{"formula": "amorphous InGaZnO4", "case": "O atom (bonded to 1 In, 1 Ga and 2 Zn; 3.32 Å from the defect) at an O vacancy (charge 0; the missing O was bonded to 3 In and 1 Ga; nearest metals Ga at 1.4 Å, In at 1.9 Å, In at 2.2 Å, In at 2.6 Å and Ga at 3.4 Å)", "xc": "r2SCAN meta-GGA", "remark": "not checked against measurements; a learned potential made the glass; with the core hole its sign may differ", "initial-state O 1s binding-energy shift (relative to its element's mean in the defect-free film) [eV]": 0.17, "initial-state O 1s binding-energy shift (relative to the same atom without the defect) [eV]": 0.14}